DFT results

At the PBEsol level, Si defect model 279567 (atoms added: 1 B and 1 P, atoms removed: 4 Si) shows an energy from the start of -0.23 eV.